In0.9375Al0.0625As0.375P0.625/GaP0.125Sb0.875 on InP(001); HSE06 with spin–orbit coupling; barrier height for electrons going from the first layer to the second layer 0.597 eV; barrier height for holes going from the first layer to the second layer -0.909 eV; calculated energy gap of the first layer 1.09 eV; calculated energy gap of the second layer 0.773 eV